Compound; Space group; Method; Bulk modulus B0 [GPa]
HfTaSe4; C2/m; DFT-r2SCAN; 29